Computed values

According to LDA, orthorhombic AlTaO₄ in No. 65 has a lowest optical phonon at the zone centre (negative if imaginary) of 115.8 cm⁻¹.
At the r2SCAN level, orthorhombic Ti₂Rh₄SiGe in No. 65 (remark: without LO-TO splitting) shows a top optical phonon of 361 cm⁻¹.
At the r2SCAN level, RaMgPH in P3m1 (+0.5% biaxial strain in the (0001) plane) (remark: without LO-TO splitting) shows a top optical phonon of 1033 cm⁻¹.
At the r2SCAN level, rhombohedral ScInN₂ in No. 160 ((0001) in-plane biaxial strain of -1%) shows a lattice constant a of 3.471 Å, a lattice constant c of 17.11 Å, a density of 5.239 g/cm³, a mean distance to the nearest neighbour of 2.112 Å, a shortest distance from In to its first shell of neighbours of 2.154 Å and a longest distance from In to its first shell of neighbours of 2.173 Å.
According to r2SCAN, cubic MnCo₂Ge in No. 225 has a lattice constant a of 5.685 Å, a density of 8.871 g/cm³, a mean distance to the nearest neighbour of 2.462 Å, a shortest distance from Mn to its first shell of neighbours of 2.462 Å and a longest distance from Mn to its first shell of neighbours of 2.462 Å. Measurements on it find a = 5.743 Å (L21, 298 K).
At the B1WC level, trigonal CdHgTe₂ in No. 156 shows a calculated band gap of 0.67 eV.
At the r2SCANh level, monoclinic HgZn₃S₄ in No. 8 (external pressure of 0.5 GPa) shows a calculated band gap of 2.24 eV.
At the r2SCAN+rVV10 level, WSn2SSe5 in P3m1 shows a volume of 23.8 Å³ per atom.